DFT results

crystal & symmetry & system & functional & remark & result \\
\hline
amorphous In-Ga-Zn oxide (In:Ga:Zn = 1:2:1) & - & In atom (neighbours O at 2.10, 2.10, 2.10, 2.13 and 2.22 Å; nearest metal Ga at 2.99 Å), defect-free, quenched sample 2 & HSE06 ΔSCF on r²SCAN geometries & not checked against measurements; a learned potential made the glass & core-electron binding energy shift ΔCEBE of In 3d from the In mean in the defect-free film 0.17 eV \\
Hf$_5$CuSb$_3$ & No. 193 & r²SCAN geometry & PBEsol + Boltzmann transport with a constant mean free path & not checked against measurements & orbital magnetoresistance with the field perpendicular to the current (three-axis average, field × mean free path = 100 T nm) 2.8 %; orbital magnetoresistance with the field perpendicular to the current (three-axis average, field × mean free path = 1000 T nm) 55 %; relative resistivity change from orbital motion in a longitudinal magnetic field, averaged over three axes at Bℓ = 100 T nm 1.5 %; relative resistivity change from orbital motion in a longitudinal magnetic field, averaged over three axes at Bℓ = 1000 T nm 25 % \\
a shorted capacitor of wurtzite AlN (0001) between Pd(110) electrodes & - & 8 cation planes thick, fcc Pd strained to fit the film, abrupt single-domain model & TASK on r²SCAN+rVV10 geometries & the same calculation in HSE06 missed its lab check & conduction-band offset from the electrode Fermi level (P away from the interface) 4.76 eV; n-type SBH (polarization into the interface) 3.78 eV; p-type SBH (polarization away from the interface) 1.23 eV; Schottky barrier for holes Φ$_{Bp}$ (P toward the contact) 2.20 eV \\
Cr–Tl pair (neutral atoms, isolated) & - & lowest-energy electronic state found & scalar-relativistic r²SCAN & - & energy of the HOMO with the atoms 0.7 Å apart -3.72 eV; energy of the HOMO with the atoms 0.8 Å apart -3.76 eV; energy of the HOMO with the atoms 0.9 Å apart -3.87 eV; energy of the HOMO with the atoms 1 Å apart -3.90 eV; energy of the HOMO with the atoms 1.1 Å apart -4.18 eV; energy of the HOMO with the atoms 1.2 Å apart -4.69 eV \\
(111) SrO/BaO superlattice in the rock-salt structure & - & 2/1 cation-plane stacking, zero stress, P$\bar{3}$m1 symmetry & r²SCAN+rVV10 & not checked against measurements & average distance from Sr to its bonded neighbors 2.596 Å; shortest Sr–ligand distance 2.595 Å; effective CN of Sr atoms 6; max. Sr displacement from ideal site 0.07 Å; average distance from Ba to its bonded neighbors 2.714 Å; shortest Ba–ligand distance 2.714 Å \\
gas-phase dissociation Si(iPr)F3⁻ → SiF3 + iPr⁻ & - & - & ωB97M-V//ωB97X-D3(BJ) & not checked against measurements; the ion is at best metastable; a dipole-bound anion wouldn't show in this basis & fragmentation energy at 0 K 3.47 eV \\
cobalt (Co) & No. 194 & cleavage fracture on a (0001) plane decorated with P_Co substitutional defects, 4.78 P atoms/nm² (1 per 4 primitive surface cells), charge-neutral supercell, cleaved between atomic layers 1.98 Å apart & r²SCAN+rVV10 on rescaled PBEsol geometries & not checked against measurements & change in work of separation per P solute atom vs. the undoped crystal, without surface relaxation -1.27 eV; maximum traction under rigid separation (estimated at the PBEsol peak-traction opening) 29.6 GPa; relative change in maximum cleavage stress compared with the pristine crystal, estimated at the PBEsol peak-stress separation -19.7 % \\
PhSH adsorbed on dried amorphous SiO2, with strained, exposed Si and 1.4 free OH per nm² & - & coverage 0.69 per nm², intact & rev-vdW-DF2//r²SCAN+rVV10 & the same calculation in r2SCAN+rVV10 missed its lab check; one small patch, and a learned potential made the glass; the surface is metastable, as it has a lower form & ΔE$_{ads}$ (negative means binding) -1.03 eV \\
gas-phase dissociative ionization e⁻ + CuCp(NH3) → CuCp⁺ + NH3 + 2 e⁻ & - & - & ωB97M-V//ωB97X-D3(BJ) & not checked against measurements & thermochemical onset at 0 K 8.92 eV \\
pentatungsten trisilicide (W$_5$Si$_3$) & No. 140 & W_Si-V_Si pair & r²SCAN + transition-state theory with r²SCAN vibrations & this method missed its lab check on diffusion in compounds; a lower path may exist & lg D of the defect itself, ⊥ c, 300 °C, D in cm² s⁻¹ -47.2 \\
(0001) surface of GaN, three quarters of its topmost gallium atoms capped by OH and the remainder by H$_2$O, after exchanging 8.6 OH per square nanometer for fluorine & - & removal of one surface atom as GaF3(g), 1.05 nm^2 surface supercell & RPBE//r²SCAN+rVV10 & not checked against measurements; an upper bound; the polar slab has an unscreened field; the starting surface has a lower form & minimum removal energy over the sites sampled, any ligands coming from the surface 4.48 eV \\
gas-phase dissociative ionization e⁻ + InMe2(CF3) → InMe2⁺ + CF3 + 2 e⁻ & - & - & CCSD(T)//ωB97X-D3(BJ) & not checked against measurements & thermochemical onset at 0 K 8.70 eV \\